Calculated properties

According to PET-OMAD-S (machine-learned potential), HfCl3 in C2/m (remark: doubtful: it includes the strain energy of another functional's geometry) has a ΔE (vs. P-31m phase) of -3.31 meV per atom.